Formula & Symmetry & Theory & Compression modulus [GPa] \\
\hline
AuK & Pm$\bar{3}$m, No. 221 & r2SCAN & 18 \\